Q: What does HSE06, as a correction to r2SCAN+rVV10 give for the (001) surface of Sm2Ti2O5S2 (I4/mmm) (remark: 4f levels left out)?
A: The HSE06 ionization potential is 6.76 eV and the EA (HSE06) is 4.78 eV.

Q: What does r2SCAN+rVV10 give for the (101) Zn$_2$Cd$_2$Te$_3$Se surface (C2)?
A: The ionization energy is 5.60 eV.

Q: What does r²SCAN give for Sc5Ru4Au (P4/mmm)?
A: The ρ is 8.15 g/cm³, the decomposition energy ΔE$_d$ (compound minus competing phases) is 5 meV atom⁻¹, the E$_{coh}$ is 5.54 eV per atom and the density of states at the Fermi energy is 0.47 per eV per atom.

Q: What does r²SCAN give for AlRu$_2$Pa (P4/mmm)?
A: The bulk modulus B$_0$ is 195 GPa.

Q: What does r2SCAN+rVV10 give for Zn$_3$CdSe$_4$ (I$\bar{4}$2m)?
A: The average volume per atom is 23.8 A^3/atom.

Task: estimate the r2SCAN+rVV10 result for Cl4K2Zn (Pnma).
Answer: net magnetization 0.00 μB/atom

Q: What does r2SCAN+rVV10 give for Sn$_{15}$AgTe$_{16}$ (Im$\bar{3}$m)?
A: The ρ is 6.56 g/cm³, the decomposition energy ΔE$_d$ (compound minus competing phases) is 5 meV atom⁻¹, the E$_{coh}$ is 3.24 eV per atom and the density of states at the Fermi energy is 0.25 per eV per atom.

Q: What does r2SCAN+D4 give for Ho$_2$Te$_5$ (Cmcm)?
A: The ρ is 7.85 g/cm³, the decomposition energy ΔE$_d$ (compound minus competing phases) is 21 meV atom⁻¹ and the density of states at the Fermi energy is 0.16 per eV per atom.

Q: What does r2SCAN+rVV10 give for CdCuAgSiSe$_4$ (I$\bar{4}$)?
A: The modulus of rigidity is 18 GPa and the modulus of elasticity in tension is 50 GPa.

Q: What does r²SCAN give for Pd5Al6 (Immm)?
A: The ρ is 7.01 g/cm³, the decomposition energy ΔE$_d$ (compound minus competing phases) is 43 meV atom⁻¹, the E$_{coh}$ is 4.65 eV per atom and the density of states at the Fermi energy is 0.30 per eV per atom.

Task: estimate the r2SCAN+rVV10 result for SnIn$_2$Te (I$\bar{4}$2d).
Answer: modulus of rigidity 17 GPa and modulus of elasticity in tension 44 GPa

Task: estimate the HSE06 result for V$_{S}^{×}$ in Pt$_2$RbS$_3$ (R$\bar{3}$m) (sulfur-rich environment).
Answer: formation enthalpy 2.76 eV

Task: estimate the r²SCAN result for the (111) surface of TlCu3S3 (Pm-3n).
Answer: surface energy σ 0.34 J/m^2

Q: What does an optimally tuned hybrid (PBE-based) give for CuP$_2$ (P2$_1$/c)?
A: The tuned short-range Hartree–Fock exchange fraction is 18.2 % and the WF spread Ω for the orbital used to tune the hybrid is 2.14 Å².

Q: What does r²SCAN give for GaCu (Pnma)?
A: The average volume per atom is 13.7 A^3/atom.

Task: estimate the a fit to the RPA's screening (on r2SCAN's bands) result for α-MoZnO$_4$.
Answer: inverse screening length 1.32 Å⁻¹

Q: What does r2SCAN+rVV10 give for a neutral Te vacancy in NaInTe2 (I4/mcm)?
A: The change in total supercell magnetisation on introducing a vacancy is 0.00 μB.

Q: What does PBEsol give for B2 PdCu (Pm-3m)?
A: The modulus of rigidity is 53 GPa and the modulus of elasticity in tension is 145 GPa.

Task: estimate the r2SCAN+rVV10 result for Ti$_2$Y$_2$O$_5$S$_2$ (I4/mmm).
Answer: ΔH$_f$ -3.25 eV per atom

Task: estimate the r2SCAN+rVV10 result for RhGeTe$_4$ (C2/m).
Answer: average volume per atom 25.5 A^3/atom

Q: What does r²SCAN give for NiGeSb (Pbca)?
A: The net magnetization is 0.00 μB/atom.

Task: estimate the PBEsol result for HfTaAl6 (P4/mmm).
Answer: net magnetization 0.00 μB/atom

Q: What does HSE06 give for ZnLa$_2$O$_4$ (Cmce)?
A: The computed E$_{gap}$ is 3.12 eV.

Task: estimate the r²SCAN result for V$_7$CoBi$_8$O$_{32}$ (P1).
Answer: largest atomic magnetic moment 2.15 μB, μ_0M_s 0.00 T and magnetic energy difference ΔE = E$_{other}$ − E$_{FM}$ (lowest-energy other order) -4 meV per magnetic atom

Task: estimate the HSE06 result for Pb2ZrTiO6 (P4mm).
Answer: computed minimum vertical gap between the valence and conduction bands 3.91 eV

Q: What does r2SCAN+U give for alpha-PbO2-type MnF$_2$?
A: The ΔH$_f$ is -2.95 eV per atom.
In the lab, MnF2 (P42/mnm) shows a formation enthalpy of -190 kcal/mol (298 K).

Task: estimate the r²SCAN result for orthorhombic ZnCu$_2$SiSe$_4$.
Answer: modulus of rigidity 31 GPa and modulus of elasticity in tension 82 GPa

Q: What does HSE06 give for RhMnSm$_2$O$_6$ (P$\bar{1}$)?
A: The ρ is 7.90 g/cm³ and the decomposition energy ΔE$_d$ (compound minus competing phases) is 13 meV atom⁻¹.

Task: estimate the r²SCAN result for ZnZr$_5$Sb$_2$ (I4/mcm).
Answer: mean formation energy of a set of vacancies 1.93 eV

Q: What does r2SCAN+rVV10 give for the AgCuIn2Se2Te2 (110) surface (C2, #5)?
A: The surface energy σ is 0.47 J/m^2.

Q: What does r²SCAN give for the (11$\bar{2}$0) Co$_6$Fe surface (R$\bar{3}$)?
A: The surface energy σ is 2.68 J/m^2.

Q: What does r²SCAN give for the (102) surface of FeB-type YNi (Pnma) (no spin)?
A: The work function φ is 3.22 eV.